Computed values

An O atom (bonded to 1 Ga and 3 Zn; 2.94 Å from the defect) at interstitial H (charge +1; as a hydroxyl; nearest metals Zn at 2.5 Å, Zn at 2.5 Å, Zn at 2.6 Å, Zn at 2.8 Å and Zn at 2.9 Å) in amorphous Ga-Zn oxide (Ga:Zn = 1:5) was studied in r2SCAN (remark: such values missed their lab check; a learned potential made the glass; includes a lasting rearrangement of the glass), where its ¹⁷O C_Q equals -3.09 MHz and its quadrupole asymmetry parameter η equals 0.25.
An O atom (bonded to 2 In and 1 Zn; 3.99 Å from the defect) at interstitial H (charge -1; as a hydroxyl; nearest metals In at 2.5 Å, In at 2.6 Å, In at 2.6 Å, Ga at 2.7 Å and Zn at 3.0 Å) in amorphous mixed oxide of indium, gallium and zinc in the atomic proportions 5:1:3 was studied in LAK on r²SCAN geometries (remark: such values missed their lab check; a learned potential made the glass; it may ionize in a larger cell; metals trap two of the electrons, and in HSE06 such forms are almost never as stable as charge +1), where its ¹⁷O C_Q equals 2.76 MHz.
An O atom (bonded to 1 In, 1 Ga and 1 Zn; to 1 In, 2 Ga and 1 Zn without the defect; 2.73 Å from the defect) at an O vacancy holding two H (charge 0; as two H on metals; the missing O was bonded to 1 In, 1 Ga and 2 Zn; nearest metals Ga at 1.6 Å, Zn at 1.9 Å, In at 2.5 Å, Zn at 2.7 Å and Zn at 3.4 Å) in amorphous mixed oxide of indium, gallium and zinc in the atomic proportions 4:2:3 was studied in HSE06 on r²SCAN geometries (remark: such values missed their lab check; a learned potential made the glass), where its ¹⁷O C_Q equals 4.73 MHz.
Within LAK on r²SCAN geometries, an O atom (bonded to 3 In and 1 Ga; 3.86 Å from the defect) at interstitial H (charge -1; as a hydroxyl; nearest metals Ga at 2.4 Å, In at 2.6 Å, Ga at 2.7 Å, Ga at 2.8 Å and Ga at 3.1 Å) in amorphous In-Ga oxide (In:Ga = 1:2) (remark: such values missed their lab check; a learned potential made the glass; metals trap two of the electrons, and in HSE06 such forms are almost never as stable as charge +1; includes a lasting rearrangement of the glass) is found to have a ¹⁷O C_Q of 3.09 MHz.
An O atom (bonded to 3 In; 1.82 Å from the defect) at interstitial H (charge -1; as a hydroxyl; nearest metals In at 2.5 Å, In at 2.6 Å, In at 2.6 Å, In at 2.8 Å and In at 2.9 Å) in amorphous In-Zn oxide (In:Zn = 5:1) was studied in r2SCAN (remark: such values missed their lab check; a learned potential made the glass; it may ionize in a larger cell; metals trap two of the electrons, and in HSE06 such forms are almost never as stable as charge +1), where its ¹⁷O C_Q equals 3.69 MHz and its quadrupole asymmetry parameter η equals 0.22.
Within LAK on r²SCAN geometries, an O atom (bonded to 1 In and 2 Ga; 2.52 Å from the defect) at interstitial H (charge +1; as a hydroxyl; nearest metals Ga at 2.6 Å, Ga at 2.6 Å, In at 2.7 Å, Zn at 2.8 Å and Ga at 2.8 Å) in amorphous In-Ga-Zn oxide (In:Ga:Zn = 2:3:1) (remark: such values missed their lab check; a learned potential made the glass; includes a lasting rearrangement of the glass) is found to have a ¹⁷O C_Q of 3.44 MHz.
Within LAK on r²SCAN geometries, an O atom (bonded to 2 Ga; to 2 Ga and 1 Zn without the defect; 1.56 Å from the defect) at interstitial H (charge +1; as a hydroxyl; nearest metals Ga at 2.3 Å, Ga at 2.4 Å, Zn at 2.5 Å, Zn at 2.6 Å and Ga at 3.1 Å) in amorphous mixed oxide of indium, gallium and zinc in the atomic proportions 1:4:1 (remark: such values missed their lab check; a learned potential made the glass) is found to have a ¹⁷O C_Q of -4.14 MHz.
An O atom (bonded to 2 Ga and 2 Zn at 1.87 to 2.13 Å) in amorphous oxide of Ga and Zn in the atomic ratio 1:2 (pristine structure from quench run 4) was studied in HSE06 on r²SCAN geometries (remark: such values missed their lab check; a learned potential made the glass), where its ¹⁷O C_Q equals -1.45 MHz.
An O atom (bonded to 2 In and 2 Zn; 3.16 Å from the defect) at an O vacancy holding two H (charge 0; as two H on metals; the missing O was bonded to 2 In and 2 Zn; nearest metals In at 2.1 Å, Zn at 2.2 Å, Zn at 2.4 Å, In at 2.8 Å and Zn at 3.0 Å) in amorphous oxide of In and Zn in the atomic ratio 1:2 was studied in r2SCAN (remark: such values missed their lab check; a learned potential made the glass; includes a lasting rearrangement of the glass), where its ¹⁷O C_Q equals 3.20 MHz and its quadrupole asymmetry parameter η equals 0.48.
An O atom (bonded to 1 In, 1 Ga and 2 Zn at 1.84 to 2.21 Å) in amorphous In-Ga-Zn oxide (In:Ga:Zn = 3:2:1) (defect-free, quenched sample 3) was studied in HSE06 on r²SCAN geometries (remark: such values missed their lab check; a learned potential made the glass), where its ¹⁷O C_Q equals 1.97 MHz.
An O atom (bonded to 2 In and 2 Zn at 1.93 to 2.30 Å) in amorphous oxide of In and Zn in the atomic ratio 2:1 (pristine structure from quench run 8) was studied in HSE06 on r²SCAN geometries (remark: such values missed their lab check; a learned potential made the glass; the sign means little, as η is near 1), where its ¹⁷O C_Q equals -2.69 MHz.
Within HSE06 on r²SCAN geometries, an O atom (bonded to 4 In; 3.11 Å from the defect) at interstitial H (charge -1; as a hydroxyl; nearest metals Ga at 2.4 Å, In at 2.5 Å, In at 2.6 Å, Ga at 2.9 Å and In at 3.1 Å) in amorphous mixed oxide of indium, gallium and zinc in the atomic proportions 3:1:1 (remark: such values missed their lab check; a learned potential made the glass; it may ionize in a larger cell; metals trap two of the electrons, and in HSE06 such forms are almost never as stable as charge +1; includes a lasting rearrangement of the glass; the sign means little, as η is near 1) is found to have a ¹⁷O C_Q of -2.53 MHz.
Within LAK on r²SCAN geometries, an O atom (bonded to 2 In and 1 Ga; 3.40 Å from the defect) at an O vacancy holding two H (charge +2; as one H on metal and a hydroxyl; the missing O was bonded to 4 In; nearest metals In at 2.1 Å, In at 2.2 Å, In at 2.5 Å, In at 2.6 Å and Ga at 3.6 Å) in amorphous oxide of In and Ga in the atomic ratio 2:1 (remark: such values missed their lab check; a learned potential made the glass) is found to have a ¹⁷O C_Q of 4.80 MHz.
An O atom (bonded to 3 Ga; 3.22 Å from the defect) at an O vacancy (charge 0; the missing O was bonded to 4 Ga; nearest metals Ga at 1.2 Å, Ga at 1.7 Å, Ga at 2.2 Å, Ga at 2.5 Å and Ga at 3.5 Å) in glassy Ga2O3 was studied in r2SCAN (remark: such values missed their lab check; a learned potential made the glass; the sign means little, as η is near 1), where its ¹⁷O C_Q equals 5.27 MHz and its quadrupole asymmetry parameter η equals 0.94.
Within HSE06 on r²SCAN geometries, an O atom (bonded to 2 In and 1 Zn at 1.86 to 2.13 Å) in amorphous In-Ga-Zn oxide (In:Ga:Zn = 10:1:1) (defect-free, quenched sample 7) (remark: such values missed their lab check; a learned potential made the glass) is found to have a ¹⁷O C_Q of 3.67 MHz.
An O atom (bonded to 4 Zn; 2.83 Å from the defect) at an O vacancy (charge +2; the missing O was bonded to 2 Ga and 2 Zn; nearest metals Ga at 1.9 Å, Zn at 2.2 Å, Zn at 2.3 Å, Ga at 3.3 Å and Zn at 3.6 Å) in amorphous oxide of Ga and Zn in the atomic ratio 1:1 was studied in HSE06 on r²SCAN geometries (remark: such values missed their lab check; a learned potential made the glass; includes a lasting rearrangement of the glass), where its ¹⁷O C_Q equals 3.82 MHz.